Task: estimate the PET-OMat-S (machine-learned potential) result for tetragonal Mn₂CuAuIn₈ (P422) (remark: not the ground state).
Answer: transverse speed of sound in a polycrystal 1.460 km/s and elastic Debye temperature 178.6 K

Task: estimate the PET-OMAD-S (machine-learned potential) result for monoclinic Bi₂Sb₂SeSTe₄ (Cm).
Answer: transverse speed of sound in a polycrystal 1.496 km/s and elastic Debye temperature 158.3 K

Task: estimate the PET-OMat-S (machine-learned potential) result for triclinic Mg₄SiGe₃N₈ (P1).
Answer: transverse speed of sound in a polycrystal 4.738 km/s and elastic Debye temperature 688.5 K

Q: What does GGA-PBE give for cubic ordered Ta₀.₅Nb₀.₅ (Pm3̄m)?
A: The transverse speed of sound in a polycrystal is 1.998 km/s and the elastic Debye temperature is 255.2 K.
Measurements on Ta0.5Nb0.5 (alloy, Im-3m) find a Debye temperature of 261 K.

Q: What does GGA-PBE give for rhombohedral ordered Al₀.₅In₁.₅O₃ (R3)?
A: The transverse speed of sound in a polycrystal is 3.339 km/s and the elastic Debye temperature is 485.9 K.

Task: estimate the MACE-MPA-0 (machine-learned potential) result for monoclinic MnV₃Al₂B₄ (Cm).
Answer: transverse speed of sound in a polycrystal 5.342 km/s and elastic Debye temperature 820.4 K

Task: estimate the PET-OMat-S (machine-learned potential) result for cubic Sc₄Au₄SnGe₃ (P4̄3m).
Answer: transverse speed of sound in a polycrystal 2.057 km/s and elastic Debye temperature 247.6 K

Q: What does GGA-PBEsol give for trigonal YSc₃In₄Al₄N₁₂ (P3m1)?
A: The transverse speed of sound in a polycrystal is 4.388 km/s and the elastic Debye temperature is 653.8 K.

Q: What does GGA-PBE give for orthorhombic TiNbMo₂ (Imm2)?
A: The transverse speed of sound in a polycrystal is 2.805 km/s and the elastic Debye temperature is 369.1 K.

Q: What does PET-MAD-S 1.6 (machine-learned potential) give for K6Au2Si3Ge5 (Pm)?
A: The transverse speed of sound in a polycrystal is 1.790 km/s and the elastic Debye temperature is 191.2 K.

Task: estimate the PET-OMat-S (machine-learned potential) result for monoclinic Li₄AsP₃Se₈ (Cm).
Answer: transverse speed of sound in a polycrystal 1.859 km/s and elastic Debye temperature 218.6 K

Q: What does PET-OMat-S (machine-learned potential) give for tetragonal Lu₂VAsO₈ (I4̄m2)?
A: The transverse speed of sound in a polycrystal is 2.990 km/s and the elastic Debye temperature is 424.3 K.

Q: What does GGA-PBEsol give for monoclinic ordered CdAs₁.₅P₀.₅ (C2)?
A: The transverse speed of sound in a polycrystal is 1.990 km/s and the elastic Debye temperature is 229.7 K.

Q: What does GGA-PBE give for monoclinic Li₃Cu₂Cl₅ (C2/m)?
A: The transverse speed of sound in a polycrystal is 1.644 km/s and the elastic Debye temperature is 201.9 K.

Task: estimate the MACE-MPA-0 (machine-learned potential) result for orthorhombic Pt₂CoNiCu₄Al₈ (Fmm2).
Answer: transverse speed of sound in a polycrystal 2.155 km/s and elastic Debye temperature 306.7 K

Q: What does GGA-PBEsol give for orthorhombic Na₅LiC₆ (Imm2)?
A: The transverse speed of sound in a polycrystal is 2.723 km/s and the elastic Debye temperature is 356.8 K.